| Compound | Space group | Case | Method | Remark | Result | measured |
|---|---|---|---|---|---|---|
| Ti7Ir | No. 225 | - | DFT-PBEsol | - | atomic volume 16 Å^3/atom | - |
| BiN2F5 | No. 71 | +1.5% equibiaxial strain in (100) | GW (G0W0@r2SCAN) | - | calculated bandgap 6.7 eV | - |
| MnMgTeO6 | No. 149 | P = 2 GPa | PET-OMat-S (machine-learned potential) | not the ground state | atomic volume 11 Å^3/atom | - |
| α-AgSbS2 | No. 15 | relaxed from C2 | DFT-PBEsol | - | E_f -0.2 eV per atom | AgSbS2 (phase not stated): formation enthalpy = -103 kJ/mol (298 K, EMF) |
| Ag3Rh3Ni6Al4 | Cm | - | DFT (LDA) | - | electronic DOS in a window of about ±0.4 eV centered on the Fermi energy 0.903 states/eV per atom | - |
| PtTbP | No. 216 | - | DFT-r2SCAN | - | B0 132 GPa | - |
| SnTi3 | No. 221 | -1.6% equibiaxial strain in (001) | DFT-PBEsol | - | mean magnitude of the group velocity on the Fermi surface 1.923 10⁵ m/s; E_strained − E_unstrained 1.931 meV/atom; avg. in-plane stress (+ = tension) -0.992 GPa | - |
| Cu6Fe2SnS8 | P-4m2 | - | BEEF-vdW | not the ground state | electronic DOS in a window of about ±0.4 eV centered on the Fermi energy 0.463 states/eV per atom; spin polarization around the Fermi energy 27.45 %; highest spin magnetic moment among all atomic sites 2.886 Bohr magnetons | - |